Compound	Symmetry	Case	Theory	Remark	Result
MgTl₂SiTe₂Se₂	C2	-	r²SCAN	-	D_calc 6.020 g cm⁻³; average nearest-neighbour interatomic distance 2.657 angstrom; lattice parameter a 10.66 angstrom; lattice parameter b 8.534 angstrom; length of lattice vector c 6.731 angstrom; lattice parameter β (conventional cell) 128.1 deg
copper niobium oxide Cu₃Nb₂O₈	P1̄	F replacing O (FO) (site 4 of 4), 1 out of 16	Hartree-Fock	not the ground state	total spin moment per cell 5 μ_B; maximum spin magnetic moment on a single atom 0.934 μ_B